compound; symmetry; case; method; remark; result
monoclinic HfO2; P21/c; Ti on Hf's site next to interstitial O, charge +1, spin 1/2, about C1 symmetry, nucleus: O with 3 Hf at 2.06 to 2.12 Å and 1 O at 2.22 Å, 2.22 Å from the atom with the most spin; r2SCAN on HSE06 geometries; -; "nuclear quadrupole coupling constant of ¹⁷O -1.79 MHz; spin density integrated over the atom's Voronoi cell 0.175 electrons"
beta-gallium oxide; -; defect pair of a Fe-for-Ga substitution and a Li-for-Ga substitution (Fe_Ga–Li_Ga), charge -2, spin 5/2, on the Ga site with 6 O at a mean 2.00 Å and the Ga site with 6 O at a mean 2.00 Å, about C1 symmetry, nucleus: O with 3 Ga at 1.85 to 2.11 Å and 1 Fe at 2.08 Å, 2.08 Å from the atom with the most spin; r2SCAN on HSE06 geometries; -; "nuclear quadrupole coupling constant of ¹⁷O -2.89 MHz; spin density integrated over the atom's Voronoi cell 0.088 electrons"
α-alumina; No. 167; defect pair of a Mg-for-Al substitution and a Si-for-Al substitution (Mg_Al–Si_Al), charge +1, spin 1/2, about C1 symmetry, nucleus: O with 4 Al at 1.88 to 2.04 Å, 2.47 Å from the atom with the most spin; r2SCAN on HSE06 geometries; -; "nuclear quadrupole coupling constant of ¹⁷O -1.48 MHz; spin density integrated over the atom's Voronoi cell 0.184 electrons"
HfSiO4; I41/amd; Ti on Hf's site next to a vacancy of O, charge -2, spin 1, about Cs symmetry, nucleus: O with 1 Si at 1.58 Å and 1 Hf at 1.99 Å, 2.89 Å from the atom with the most spin; r2SCAN on HSE06 geometries; -; "nuclear quadrupole coupling constant of ¹⁷O -3.43 MHz; spin density integrated over the atom's Voronoi cell 0.013 electrons"
C-type yttrium oxide; -; defect pair of a Ge-for-Y substitution and an O monovacancy (Ge_Y–V_O), charge -2, spin 1/2, on the Y site with 6 O at a mean 2.28 Å, about C1 symmetry, nucleus: O with 1 Ge at 1.93 Å and 3 Y at 2.23 to 2.34 Å, 1.93 Å from the atom with the most spin; r2SCAN on HSE06 geometries; -; "nuclear quadrupole coupling constant of ¹⁷O -4.83 MHz; spin density integrated over the atom's Voronoi cell 0.059 electrons"
MgO; Fm-3m; Sc on Mg's site next to a vacancy of Mg, charge +1, spin 1, about C2v symmetry, nucleus: O with 5 Mg at 2.12 to 2.23 Å, with the most spin, mean of 2 alike; r2SCAN on HSE06 geometries; HSE06, which gave the structure, may spread the hole too far; "nuclear quadrupole coupling constant of ¹⁷O -10.7 MHz; spin density integrated over the atom's Voronoi cell 0.603 electrons"
zincite (zinc oxide); -; Pd-for-Zn substitution (Pd_Zn), charge 0, spin 1, about Cs symmetry, nucleus: O with 4 Zn at 1.98 to 2.00 Å, 3.06 Å from the atom with the most spin; r2SCAN on HSE06 geometries; -; "nuclear quadrupole coupling constant of ¹⁷O 0.20 MHz; spin density integrated over the atom's Voronoi cell 0.018 electrons"
monoclinic ZrO2; P21/c; Os on Zr's site, charge +2, spin 1, about C1 symmetry, nucleus: O with 1 Os at 1.88 Å and 2 Zr at 2.24 to 2.29 Å, 1.88 Å from the atom with the most spin; r2SCAN on HSE06 geometries; -; "nuclear quadrupole coupling constant of ¹⁷O -5.02 MHz; spin density integrated over the atom's Voronoi cell 0.147 electrons"
ZrSiO4; I41/amd; La on Zr's site next to a vacancy of O, charge -2, spin 1/2, about Cs symmetry, nucleus: O with 1 Si at 1.60 Å, 1 Zr at 2.15 Å and 1 La at 2.39 Å, 2.15 Å from the atom with the most spin; r2SCAN on HSE06 geometries; -; "nuclear quadrupole coupling constant of ¹⁷O -3.34 MHz; spin density integrated over the atom's Voronoi cell 0.043 electrons"
rutile TiO2; P42/mnm; Pt on Ti's site, charge +1, spin 1/2, about C1 symmetry, nucleus: O with 1 Pt at 1.90 Å and 2 Ti at 2.12 to 2.15 Å, with the most spin; r2SCAN on HSE06 geometries; -; "nuclear quadrupole coupling constant of ¹⁷O 6.10 MHz; spin density integrated over the atom's Voronoi cell 0.405 electrons"
rutile GeO2; P42/mnm; Al on Ge's site next to Ga on Ge's site, charge -1, spin 1/2, about Cs symmetry, nucleus: O with 1 Ge at 1.95 Å, 1 Al at 1.98 Å and 1 Ga at 2.05 Å, with the most spin; r2SCAN on HSE06 geometries; -; "nuclear quadrupole coupling constant of ¹⁷O -6.53 MHz; spin density integrated over the atom's Voronoi cell 0.582 electrons"
HfZrO4; Pc; Mg on Hf's site next to W on Hf's site, polar orthorhombic phase, Hf and Zr in alternate (001) planes, charge -2, spin 1, about C1 symmetry, nucleus: O with 1 W at 2.09 Å, 2 Zr at 2.16 to 2.25 Å and 1 Hf at 2.24 Å, 2.09 Å from the atom with the most spin; PBEsol on HSE06 geometries; the sign means little, as η is near 1; nuclear quadrupole coupling constant of ¹⁷O 1.48 MHz
α-quartz SiO2; P3221; interstitial Ir, charge 0, spin 1/2, about C1 symmetry, nucleus: O with 2 Si at 1.61 to 1.63 Å, 2.91 Å from the atom with the most spin; r2SCAN on HSE06 geometries; -; "nuclear quadrupole coupling constant of ¹⁷O -5.27 MHz; spin density integrated over the atom's Voronoi cell 0.018 electrons"